## Zn2SnO4 (P4122) with Hf on 3.12% of the Zn sites (7.7×10²⁰ cm⁻³), periodic array of neutral dopants, site beside 6 O, at the undoped r2SCAN lattice, no spin-orbit coupling
TASK on r2SCAN geometries results
remark: not checked against measurements
mean energy of the Hf d level in the conduction band relative to the VBM: 5.83 eV
lower edge of the Hf d level in the conduction band relative to the VBM: 5.45 eV
Hf d-level top in the CB (relative to VBM): 6.33 eV
Hf d-level occupancy (level in the CB): 0.0 %
percentage hafnium character of the resonant Hf d level in the conduction band: 35 %